Calculated properties

Within DD-RSH-CAM, Zr on Mg's site in MgZn3Se4 (P-43m) (an ordered alloy) is found to have a distance from the Zr atom to its nearest neighbour, Se (charge +2) of 2.52 Å, a displacement of the Zr atom from the lattice site (charge +2) of 0.01 Å, a distance from the Zr atom to its nearest neighbour, Se (charge 0) of 2.65 Å and a displacement of the Zr atom from the lattice site (charge 0) of 0.01 Å.